Cd on the Sn site in rutile SnO₂ (charge -1, spin 1/2, about C2h symmetry, nucleus: O with 2 Sn at 2.04 Å and 1 Cd at 2.15 Å, with the most spin, mean of 2 alike) was studied in DFT-HSE06, where its net p spin on the atom (in its PAW sphere) equals 0.228 electrons.